First-principles data

Compound; Space group; System; experiment; Method; Remark; Result
Al3In4PAs6; R3m, No. 160; Hg_In defect (site 1 of 4), 1 of 12 replaced; -; hybrid DFT (HSE06); doubtful; "calculated widest gap in the density of states around E_F 0.966 eV; net spin magnetisation per cell 0.000 μ_B; highest spin magnetic moment among all atomic sites 0.000 μ_B"
Ga2AgNaS4; I-4, No. 82; Ag_Ga (q = 0) defect (site 1 of 2), 32-site supercell; -; hybrid DFT (HSE06); -; "calculated widest gap in the density of states around E_F 2.248 eV; calculated highest occupied to lowest unoccupied eigenvalue gap 0.000 eV; net spin magnetisation per cell 2 μ_B; highest spin magnetic moment among all atomic sites 0.277 μ_B"
delafossite copper indium oxide; R-3m, No. 166; P_In defect, 1 of 7 replaced; -; GW (G₀W₀@r2SCAN); -; "calculated widest gap in the density of states around E_F 1.902 eV; calculated highest occupied to lowest unoccupied eigenvalue gap 1.902 eV"
GaIn2N3; P31m, No. 157; V_In (q = 0) defect (site 2 of 2), 36-site supercell; -; HSE12s; -; "calculated widest gap in the density of states around E_F 0.440 eV; net spin magnetisation per cell 3 μ_B; highest spin magnetic moment among all atomic sites 0.577 μ_B"
BiGaIr2Nb2; Fdd2, No. 43; -; -; DD-r2SCANH; -; "calculated widest gap in the density of states around E_F 0.908 eV; calculated highest occupied to lowest unoccupied eigenvalue gap 0.908 eV"
JBW-type silica; -; V_Si (q = 0) defect (site 1 of 2), 36-site supercell; undoped SiO2 (phase not stated): band gap = 8.95 eV; HISS; -; "calculated widest gap in the density of states around E_F 2.661 eV; calculated highest occupied to lowest unoccupied eigenvalue gap 0.330 eV; net spin magnetisation per cell 4 μ_B; highest spin magnetic moment among all atomic sites 0.803 μ_B"
Cd6SnSi5P9As3; P1; close pair; -; hybrid DFT (HSE06); -; "calculated widest gap in the density of states around E_F 1.917 eV; calculated highest occupied to lowest unoccupied eigenvalue gap 1.917 eV; E_int of the pair (< 0 for attraction) 0.032 eV"
CsRhSe2; P-3m1; neutral Rh interstitial, 36-atom cell; -; DFT (r2SCAN); -; "calculated widest gap in the density of states around E_F 0.336 eV; calculated highest occupied to lowest unoccupied eigenvalue gap 0.336 eV"
TaNaOCl4; -; sheet; -; HSEsol; -; "calculated widest gap in the density of states around E_F 4.079 eV; calculated highest occupied to lowest unoccupied eigenvalue gap 4.079 eV"
Rb2NaP; P63/mmc; neutral P vacancy, 32-atom cell; -; hybrid DFT (HSE06); -; "calculated widest gap in the density of states around E_F 0.366 eV; calculated highest occupied to lowest unoccupied eigenvalue gap 0.000 eV"
double perovskite TiLa2MgO6; -; Eu_La defect, 1 of 8 replaced; -; DFT (r2SCAN); -; "calculated widest gap in the density of states around E_F 3.051 eV; calculated highest occupied to lowest unoccupied eigenvalue gap 0.616 eV"
AgAlTe2; I-42d; Ti substituting for Al, 10% Ti; undoped AgAlTe2 (chalcopyrite, I-42d): band gap = 2.2 eV; hybrid DFT (HSE06); -; "calculated widest gap in the density of states around E_F 1.875 eV; calculated highest occupied to lowest unoccupied eigenvalue gap 1.875 eV; net spin magnetisation per cell 1 μ_B; highest spin magnetic moment among all atomic sites 0.968 μ_B"
stannite Cu2HgSiTe4; I-42m; Mo substituting for Si, 1 in 5; -; hybrid DFT (HSE06); doubtful; "calculated widest gap in the density of states around E_F 0.950 eV; calculated highest occupied to lowest unoccupied eigenvalue gap 0.950 eV"
Ag4Hg2Sn2S5ClSe2; P1; middle pair; -; hybrid DFT (HSE06); -; "calculated widest gap in the density of states around E_F 0.956 eV; calculated highest occupied to lowest unoccupied eigenvalue gap 0.956 eV"
BiMnS2Br; C2/m, No. 12; Cd_Mn defect (next to 4 Br and 2 S), 1 of 6 replaced; -; hybrid DFT (HSE06); not the ground state; "calculated widest gap in the density of states around E_F 2.174 eV; calculated highest occupied to lowest unoccupied eigenvalue gap 2.174 eV; net spin magnetisation per cell 25 μ_B; highest spin magnetic moment among all atomic sites 4.632 μ_B"
Li2KSb; R3m, No. 160; Sn_Sb defect, 1 of 8 replaced; -; hybrid DFT (HSE06); -; "calculated widest gap in the density of states around E_F 0.497 eV; calculated highest occupied to lowest unoccupied eigenvalue gap 0.000 eV"
AlCrF6; R-3, No. 148; Cd_Al defect, 1 of 4 replaced; -; DD-r2SCANH; -; "calculated widest gap in the density of states around E_F 6.630 eV; calculated highest occupied to lowest unoccupied eigenvalue gap 0.000 eV; net spin magnetisation per cell 11 μ_B; highest spin magnetic moment among all atomic sites 2.613 μ_B"
GaRbPH; P3m1, No. 156; Cs_Rb defect, 1 of 9 replaced; -; hybrid DFT (HSE06); -; "calculated widest gap in the density of states around E_F 2.541 eV; calculated highest occupied to lowest unoccupied eigenvalue gap 2.541 eV"
Ag2PdO2; C2/m; neutral O vacancy, 35-atom cell; -; hybrid DFT (HSE06); -; "calculated widest gap in the density of states around E_F 1.346 eV; calculated highest occupied to lowest unoccupied eigenvalue gap 1.346 eV"
HgMgSe2; P1, No. 1; Zn_Hg defect (site 1 of 2), 1 of 8 replaced; -; BLYP; -; "calculated widest gap in the density of states around E_F 1.141 eV; calculated highest occupied to lowest unoccupied eigenvalue gap 1.141 eV"
Ga2Al3PAs4; R3m; neutral As vacancy (site 4 of 4), 70-atom cell; -; hybrid DFT (HSE06); -; "calculated widest gap in the density of states around E_F 0.894 eV; calculated highest occupied to lowest unoccupied eigenvalue gap 0.573 eV; net spin magnetisation per cell 1 μ_B; highest spin magnetic moment among all atomic sites 0.204 μ_B"
monocalcium aluminate; P2_1/m, No. 11; Na_Al defect (site 1 of 2), 1 of 8 replaced; -; DFT (r2SCAN); -; "calculated widest gap in the density of states around E_F 4.880 eV; calculated highest occupied to lowest unoccupied eigenvalue gap 0.000 eV"
Sn2CaO5; Cmcm, No. 63; -; -; hybrid DFT (HSE06); -; "calculated widest gap in the density of states around E_F 3.287 eV; calculated highest occupied to lowest unoccupied eigenvalue gap 3.287 eV"
Sn3CdMg2O6; P1, No. 1; F_O defect (site 2 of 3), 1 of 12 replaced; -; r2SCAN+rVV10; -; "calculated widest gap in the density of states around E_F 1.528 eV; calculated highest occupied to lowest unoccupied eigenvalue gap 0.000 eV"
Sn2Ba3O7; Cmmm, No. 65; Cl_O defect (site 4 of 4), 1 of 14 replaced; -; hybrid DFT (HSE06); -; "calculated widest gap in the density of states around E_F 2.083 eV; calculated highest occupied to lowest unoccupied eigenvalue gap 0.000 eV"
Cu3K2Ge5O14; P-1, No. 2; V_O (q = 0) defect (site 6 of 7), 48-site supercell; -; r2SCANh; -; "calculated widest gap in the density of states around E_F 1.726 eV; calculated highest occupied to lowest unoccupied eigenvalue gap 1.726 eV; net spin magnetisation per cell 6 μ_B; highest spin magnetic moment among all atomic sites 0.736 μ_B"
Y4CaSrS8; R3m, No. 160; V_S (q = 0) defect (next to 1 Ca, 1 Sr and 2 Y), 28-site supercell; -; hybrid DFT (HSE06); -; "calculated widest gap in the density of states around E_F 2.441 eV; calculated highest occupied to lowest unoccupied eigenvalue gap 0.775 eV"
IrKCs2O6; Fm-3m, No. 225; S_O defect, 1 of 24 replaced; -; hybrid DFT (HSE06); doubtful; calculated widest gap in the density of states around E_F 0.529 eV
Zn2CdMgSe4; I-42m, No. 121; Ag_Mg defect, 1 of 5 replaced; -; rev-vdW-DF2; -; "calculated widest gap in the density of states around E_F 0.969 eV; calculated highest occupied to lowest unoccupied eigenvalue gap 0.000 eV"
B5N2P2As; I-4m2, No. 119; Al_B defect (next to 2 N), 1 of 25 replaced; -; hybrid DFT (HSE06); -; "calculated widest gap in the density of states around E_F 0.475 eV; calculated highest occupied to lowest unoccupied eigenvalue gap 0.475 eV"
Hf4SSe3Te4; Pm, No. 6; V_Hf (q = 0) defect (site 1 of 4), 24-site supercell; -; HSE06+D3(BJ); -; "calculated widest gap in the density of states around E_F 0.286 eV; calculated highest occupied to lowest unoccupied eigenvalue gap 0.286 eV"
InAl3P4; Pm; -; -; vdW-DF2; -; "calculated widest gap in the density of states around E_F 1.720 eV; calculated highest occupied to lowest unoccupied eigenvalue gap 1.720 eV"